MACE-MPA-0 (machine-learned potential) gives Cd2 Mg1 Te3 [P3m1] (+2.4% uniaxial strain along [11-20]) a strain energy Es of 2.050 meV atom⁻¹ and a uniaxial stress (+ tensile, − compressive) of 0.758 GPa.